Simulation summary

compound; symmetry; theory; formation energy per atom [eV/atom]
Ca₂MgZn; P4/mmm; r2SCAN meta-GGA; -0.16
HfRh8Sb2; Immm; r2SCAN meta-GGA; -0.43
Sc₄GaSnO; Cmcm; r2SCAN meta-GGA; -1.38
Li5TaO5; C2/c; r2SCAN meta-GGA; -2.49
NiIr₂Sn₄; R3̄m; r2SCAN meta-GGA; -0.23
K₃CdBr₅; I4/mcm; r2SCAN+rVV10; -1.64
BaMg₂Au₂Ga₂; R3̄m; r2SCAN meta-GGA; -0.57
TlNiF6; P-1; r2SCAN+U; -1.91
K2TlBiCl6; R3; r2SCAN+rVV10; -1.66
Ag₆CuS₄; C2; r2SCAN meta-GGA; -0.07
Mg₃Au₂; P3̄m1; r2SCAN meta-GGA; -0.54
TlMnSe₂; R3̄m; r2SCAN meta-GGA; -0.67
CeTiF₆; Immm; r2SCAN+U; -4.00
Sc₈Cu₂Ga; C2/m; r2SCAN meta-GGA; -0.16
Sr₆ZnGa₂; Immm; r2SCAN meta-GGA; -0.21
ScRhIn₂; I4/mmm; r2SCAN meta-GGA; -0.63